Computed values

PBE predicts that InSc2YN4 (#67) (remark: doubtful: it includes the strain energy of another functional's geometry) has a ΔEf of -1.2 eV per atom.